COOH on Rh(111) with 6.0 preadsorbed Cl atoms per nm², simulation cell of 1.01 nm² in the surface plane
functional: rev-vdW-DF2
net Bader charge on the adsorbate: -0.20 e
work function change on adsorption: 0.33 eV
highest harmonic wavenumber of the adsorbate: 2921 cm-1

CH3NH adsorbed on Ru(10-15)
functional: rev-vdW-DF2
net Bader charge on the adsorbate: -0.31 e
work function change on adsorption (one adsorbate per 1.35 nm²): -0.35 eV
highest harmonic wavenumber of the adsorbate: 3371 cm-1